First-principles data

Formula  Symmetry  System  Method  Distance between Be and its nearest neighbor Se in the 0 charge state [Å]  Be off-site displacement, q = 0 [Å]  Distance between Be and its nearest neighbor Se in the -1 charge state [Å]  Be off-site displacement, q = -1 [Å]  Distance between Be and its nearest neighbor Se in the -2 charge state [Å]  Be off-site displacement, q = -2 [Å]
2H-WSe2  P63/mmc  Be on W's site  HSE  2.16  0.81  2.14  0.77  2.29  0.85